DFT results

formula  space group  method  remark  result  expt.
Mn5Si3-type Zr$_{5}$Si$_{3}$  P6$_{3}$/mcm  the RPA on formation and cohesion (on PBEsol's orbitals)  from hcp Zr  formation energy by the RPA -0.85 eV per atom  formation enthalpy -613 kJ/mol
Na$_{2}$CdSnS$_{4}$  I-4  r2SCAN meta-GGA  -  shear modulus 9 GPa; Young's modulus 24 GPa  -